Calculated properties

PBEsol predicts that a Sn-on-Sc substitution (Sn_Sc) in ScIn3O6 (R3, no. 146) (on 1 of 4 sublattice sites) (remark: doubtful) has a substitution energy of 5.27 eV. MACE-MPA-0 (machine-learned potential) predicts that Se substituting for C in TaWCN (Pmm2) (1 in 8) has a substitution energy of 2.64 eV. PBEsol gives Nb substituting for Fe in bcc Fe (Im-3m) (1 in 32) a substitution energy of -0.13 eV. LDA gives a Pb-on-Al substitution (Pb_Al) in AlBNP (P3m1, no. 156) (on 1 of 9 sublattice sites) (remark: doubtful: it includes the strain energy of another functional's geometry) a substitution energy of 4.20 eV. PBE+D3(BJ) gives a Sb-on-Sn substitution (Sb_Sn) in GeSiCSn (P3m1, no. 156) (on 1 of 9 sublattice sites) (remark: doubtful: it includes the strain energy of another functional's geometry) a substitution energy of 1.38 eV. PBEsol gives Al substituting for Ge (site 1 of 2) in Ge3SiO8 (C2/m) (1 in 9) (remark: doubtful) a substitution energy of -1.89 eV. PET-OMat-S (machine-learned potential) gives an In-on-Sn substitution (In_Sn) in NaSnN (P6_3mc, no. 186) (on 1 of 8 sublattice sites) a substitution energy of 0.63 eV. SevenNet-0 (machine-learned potential) gives a Si-on-Ge substitution (Si_Ge) in ThRu2Ge2 (I4/mmm, no. 139) (on 1 of 10 sublattice sites) a substitution energy of -0.62 eV. MACE-MPA-0 (machine-learned potential) predicts that Sb substituting for Si in 3C-SiC (F-43m) (1 in 27) has a substitution energy of 3.74 eV. PBEsol predicts that a Zn-on-Cu substitution (Zn_Cu) (6-fold site) in LuCu5 (F-43m, no. 216) (on 1 of 20 sublattice sites) (remark: doubtful: it includes the strain energy of another functional's geometry) has a substitution energy of -0.24 eV. SevenNet-l3i5 (machine-learned potential) gives a Zn-on-La substitution (Zn_La) in Ba2LaSbO6 (R-3, no. 148) (on 1 of 4 sublattice sites) a substitution energy of 6.83 eV. PBE+D2 gives a Cl-on-N substitution (Cl_N) in rock-salt titanium nitride (Fm-3m, no. 225) (on 1 of 16 sublattice sites) (remark: doubtful: it includes the strain energy of another functional's geometry) a substitution energy of 3.89 eV. PBEsol predicts that Ge substituting for Sn (6-fold site) in Co3Sn2S2 (R-3m) (1 in 8) has a substitution energy of 0.43 eV. SevenNet-l3i5+D3(BJ) (machine-learned potential) predicts that a Sn-on-Al substitution (Sn_Al) (site 1 of 2) in Al2B3N5 (Cm, no. 8) (on 1 of 6 sublattice sites) has a substitution energy of 4.97 eV. r2SCAN+D3(BJ) predicts that a Re-on-Mo substitution (Re_Mo) (next to 5 S and 1 Se) in ordered W0.5Mo0.5S1.5Se0.5 (Cm, no. 8) (on 1 of 4 sublattice sites) has a substitution energy of 1.92 eV. MACE-MPA-0+D3(BJ) (machine-learned potential) gives As substituting for S (3-fold site) in a sheet of Bi4S3Te3 (1 in 6) a substitution energy of 1.22 eV.